Calculated properties

r²SCAN+rVV10 predicts that Fm-3m Ag(111) on P4/nmm Ta2Se(001) has a work of separation of 0.790 J/m², a shortest distance across of 2.87 Å and a contact potential of 0.924 eV.
r²SCAN+rVV10 predicts that Pm-3m FeNi3(110) on P42/nmc ZrO2(100), fit 2 (remark: this method failed a lab check: work of separation) has a work of separation of 2.57 J/m².
r²SCAN+rVV10 predicts that PaAs(100) [Fm3̄m] on BaMoO₄(001) [I4₁/a] (remark: this method failed a lab check: work of separation) has a work of separation of 1.61 J/m².
r²SCAN+rVV10 gives BaHfN₂(001) [P4/nmm] on BaCu₂O₂(001) [I4₁/amd] a work of separation of 1.85 J/m², a shortest distance across of 1.89 Å and an interface dipole of -1.43 eV.
r²SCAN+rVV10 gives NbFeSb(100) [F4̄3m] on BaSnO₃(100) [Pm3̄m], coincidence cell 2 a work of separation of 2.43 J/m², a shortest distance across of 1.95 Å and an interface dipole of 0.0997 eV.
r²SCAN+rVV10 gives Zr₂Si(211) [I4/mcm] on PdCoO₂(011̄2) [R3̄m] a work of separation of 3.65 J/m², a shortest distance across of 1.92 Å and a contact potential of -0.944 eV.
r²SCAN+rVV10 gives SrPd₂(100) [Fd3̄m] on TiSi(110) [Pnma] a work of separation of 2.55 J/m², a shortest distance across of 2.30 Å and a contact potential of -0.280 eV.
r²SCAN+rVV10 predicts that YPt₂(100) [Fd3̄m] on Y₂MoO₆(010) [C2/c], coincidence cell 3 (remark: this method failed a lab check: work of separation) has a work of separation of 1.99 J/m².
r²SCAN+rVV10 gives P63/mmc Ti(0001) on F-43m InAs(111)A (remark: this method failed a lab check: work of separation) a work of separation of 2.95 J/m².
r²SCAN+rVV10 predicts that Pnma Ca3AsN(001) on P42/mnm SnO2(100), fit 4 has a work of separation of 1.29 J/m², a shortest distance across of 2.37 Å and an interface dipole of -3.60 eV.
r²SCAN+rVV10 gives AlInP₂(001) [P4̄m2] [zincblende (100)] on BiOF(001) [P4/nmm] a work of separation of 0.475 J/m², a shortest distance across of 2.33 Å and an interface dipole of 0.837 eV.
r²SCAN+rVV10 gives TiSi(210) [Pnma] on SnSe(010) [Cmcm] (remark: this method failed a lab check: work of separation) a work of separation of 0.718 J/m².
r²SCAN+rVV10 predicts that Tb₂O₂Te(101) [I4/mmm] on WSe₂(0001) [P6₃/mmc], coincidence cell 2 has a work of separation of 0.496 J/m², a shortest distance across of 3.10 Å and an interface dipole of -0.750 eV.
r²SCAN+rVV10 gives Li₂PdO₂(001) [Immm] on ZnO(101̄0) [P6₃mc] a work of separation of 0.968 J/m², a shortest distance across of 1.84 Å and an interface dipole of -1.12 eV.
r²SCAN+rVV10 predicts that MoTe₂(001) [P2₁/m] on Si₂N₂O(110) [Cmc2₁] (remark: this method failed a lab check: work of separation) has a work of separation of 0.363 J/m².
r²SCAN+rVV10 predicts that Fm-3m NaH(100) on Fm-3m MgSe(100) has a work of separation of 0.385 J/m², a shortest distance across of 2.11 Å and an interface dipole of -2.81 eV.